ordered Ga0.4In0.6N (I4/mmm)
functional: OFR2
average volume per atom: 12 A^3/atom

Cd5Zn2S6Se (R3m), -2% [0001] uniaxial strain
functional: PET-OMAD-S (machine-learned potential)
average volume per atom: 23 A^3/atom

intermetallic SrCo2Al9 (P6/mmm)
functional: DFT-PBEsol
average volume per atom: 17 A^3/atom

Ni3Sn-type Ni3In, pressure: 12 GPa
functional: SevenNet-0 (machine-learned potential)
average volume per atom: 12 A^3/atom